Computed values

Mg1 O3 Ti1, (0001)-oriented film, ~9 Å thick, outermost Mg replaced by Ge by DFT-PBEsol → ionization potential (IP) 6.2 eV
diamond-cubic Ge, (111) slab, hydrogen-terminated film, 10.0 Å thick by DFT (r2SCAN) → ionization potential (IP) 4.7 eV
ZrSiSe (P4/nmm), (100) surface, 7.2 Å film by DFT (r2SCAN) → ionization potential (IP) 4.8 eV
Si2GeSn (R3m), (11-20) surface, 8.1 Å film, hydrogen-capped by DFT (r2SCAN) → ionization potential (IP) 4.7 eV
Al1 B2 N3 (I-4m2), (100) slab, 5.4 Å thin film by DFT-PBEsol → ionization potential (IP) 5.6 eV
Cd1 Te1, (10-10)-oriented film, ~12 Å thick, outermost Te replaced by S by revTPSS → ionization potential (IP) 5.5 eV
Bi1 Sb5 Te9 (Cm), 2D sheet, 1 layer thick by HSEsol → ionization potential (IP) 5.4 eV
In3AsSb2 (Imm2), (010) surface, 13.5 Å film by hybrid DFT (HSE06) → ionization potential (IP) 5.0 eV
HfZrO4 (I41/a), (110) surface, 5.4 Å film by DFT-PBEsol → ionization potential (IP) 5.3 eV
Pb2SSe (R-3m), (11-20) surface, 4.3 Å film by DFT-PBE → ionization potential (IP) 4.8 eV
wurtzite HgTe, (11-20) slab, 9.2 Å thin film by DFT-PBEsol → ionization potential (IP) 5.1 eV [lab value: HgTe (F-43m): ionisation energy = 5.5 eV (photoelectric threshold)]
S1 Se1 Sn2 (Pmn2_1), (100) slab, 4.1 Å thin film by DFT (LDA) → ionization potential (IP) 5.0 eV
HgZnSSe (P3m1), (11-20) surface, 4.0 Å film by DFT-PBE → ionization potential (IP) 5.8 eV
MnZnCl4, sheet by DFT (r2SCAN) → ionization potential (IP) 6.9 eV
Al2 Ga1 N3 (Imm2), (010) slab, 14.1 Å thin film by BLYP → ionization potential (IP) 5.4 eV
LiBiBr4 (C2/m), sheet, 1 layer by HSE06@PBE → ionization potential (IP) 7.5 eV